DFT results

HSEsol gives a thin (010)-oriented layer of BeZnS2 (about 12 Å thick ({10-10} on the underlying hexagonal axes)) an electron affinity of 2.54 eV.

r²SCAN predicts that neutral antisite B on the Al sublattice (BAl) in Mg3AlB8 in P6/mmm, #191 (48-atom cell) has a density of states within about 0.4 eV of the Fermi level of 0.188 states/eV per atom.

r2SCAN+SOC gives Ta-site Sn (SnTa) in a sheet of PtTa2Se6 (1 in 6) (remark: doubtful) a work function of 5.51 eV.

PBEsol gives the (10-10) surface of TaMoAs2 in P-3m1 (5.7 Å film) a density of states within about 0.2 eV of the Fermi level of 0.842 states/eV per atom.

r2SCAN+SOC predicts that GaAl4As2Sb3 in I-4m2 has a hole mass (harmonic mean over directions) of 0.183 m_e.

LDA predicts that ZrTiSi2 in Pmn21, #31 has a density of states within about 0.2 eV of the Fermi level of 0.293 states/eV per atom.

PBEsol+D3(BJ) gives MgCd4S5 in I-4m2, #119 an electron effective mass of 0.15 electron masses.

HSE06+D3 predicts that a free-standing 2D crystal of Hf2ZrTiSe8 in P2/m, #10 (2 layers) has an ionization energy of 5.91 eV.

LDA predicts that a neutral Al monovacancy (VAl) (next to 2 Al, 8 Cu and 1 Ni) in NiCu5Al4 in Cm, #8 (30-atom cell) has a density of states within about 0.4 eV of the Fermi level of 0.342 states/eV per atom.

LDA predicts that La3Mn2N5(100) surface in Immm, #71 (3.6 Å film) (remark: not the ground state) has a density of states within about 0.2 eV of the Fermi level of 0.301 states/eV per atom, a spin polarisation near the Fermi level of 40.82 % and a largest spin moment on one atom of 3.643 μB.

r²SCAN gives TiVSi in P4/nmm a volume of 14.4 Å³ per atom.

LDA predicts that ZrTiPd2(110) surface in P4/mmm, #123 (13.0 Å film) (remark: doubtful: it includes the strain energy of another functional's geometry) has a surface energy of 1.83 J/m².

PBEsol predicts that Rh2NiAl(110) surface in Fm-3m, #225 (8.3 Å film) has a surface energy of 2.22 J/m².

BEEF-vdW predicts that NbSn3S8 in C2/m, #12 has a density of states within about 0.4 eV of the Fermi level of 0.233 states/eV per atom.

r²SCAN gives Sr2MnTeO6(100) surface in I4/m, #87 (8.4 Å film) (remark: not the ground state) a largest spin moment on one atom of 3.319 μB.

r2SCAN+rVV10 gives Cd-site In (InCd) (site 2 of 6) in Cd3ZnS3Te in P1, #1 (1 in 12) (remark: doubtful: it includes the strain energy of another functional's geometry) a substitution energy of 1.04 eV.

HSE06 predicts that Cr2InCl6(10-11) surface in P-31m, #162 (12.7 Å film) has a largest spin moment on one atom of 3.561 μB.

PBEsol predicts that Rh3Sn in I4/mmm, #139 has a formation energy of -0.26 eV per atom.

r2SCAN+SOC gives YScIrZn(110) surface in F-43m, #216 (4.7 Å film) a density of states within about 0.2 eV of the Fermi level of 0.988 states/eV per atom.

r2SCAN+D4 predicts that CsRbHOCl(010) surface in Cm, #8 (12.9 Å film) has a surface energy of 0.39 J/m².

HSE06 predicts that the (11-20) surface of CaZnSbH in R-3m (8.6 Å film) has an ionization energy of 4.71 eV.

LDA predicts that a thin (10-10)-oriented layer of NaSrBi (about 7 Å thick (on the ordered crystal's own axes)) has an ionization energy of 3.37 eV.

LDA gives a free-standing 2D crystal of ZrSnS4 in Pmn21, #31 (2 layers) an electron affinity of 6.53 eV.

PBEsol+D3(BJ) gives Cu-site Zn (ZnCu) (next to 7 Al and 7 Cu) in Cu4Al3 in R-3, #148 (6.25% Zn) a density of states within about 0.4 eV of the Fermi level of 0.223 states/eV per atom.

r²SCAN predicts that a neutral Al monovacancy (VAl) in Ag6Al in R-3, #148 (28-atom cell) has a mean outward shift of the defect site's first shell of neighbours of -0.007 Å and a largest shift of a host atom of 0.018 Å.

HSE06 predicts that the (110) surface of Mg2PdBi in P4/mmm (4.6 Å film) has a computed band gap of 0.00 eV.

HSE06+D3(BJ) gives As substituting for Te (site 2 of 2) in Pt3Se4Te2 in R3 (1 in 8) (remark: doubtful: it includes the strain energy of another functional's geometry) a substitution energy of -0.02 eV.

PBEsol predicts that a thin (110)-oriented layer of ErPd2Sn (about 9 Å thick) (remark: doubtful) has a magnetic moment of 0.63 μB per atom.

r2SCAN+rVV10 gives MnFe2Pt8 in C2/m, #12 a magnetic moment of 1.22 μB per atom.

PBEsol predicts that Zr-site Sc (ScZr) in cubic Laves phase ZrMo2 (1 in 8) has a substitution energy of 0.36 eV.

PBEsol+DMFT gives Co-site Ga (GaCo) (next to 7 Si) in Ru3Co5Si8 in R3, #146 (1 in 10) a largest lasting moment of a d shell in the paramagnet of 0.210 μB and a largest instantaneous moment of a d shell of 1.400 μB.

HSE06 gives Sr2Ca2Sn3PbTe8 in C2/m, #12 an energy of mixing from SrCaSn2Te4 and SrCaPb2Te4 in the P2/m structure of -0.958 meV/atom.